diffusion of Pt in the plane of the coincidence interface of Cu(111) with Si-terminated 3C-SiC(111) (matched at 13:9 surface cells, rotated by 13.9°, SiC strained by -1.4% and -1.4%) was studied in DFT-PBEsol (remark: the same calculation in r2SCAN missed its lab check; an idealized interface), where its migration barrier of the pair of substitutional Pt and a vacancy on Cu sites (along [-101]) equals 1.11 eV and its migration barrier of the pair of substitutional Pt and a vacancy on Cu sites (along [1-21]) equals 1.11 eV.